Crystal, Symmetry, Functional, Longest distance from Ag to its first shell of neighbours [Å]
AgCo2Zr2, "Immm, No. 71", r²SCAN, 2.634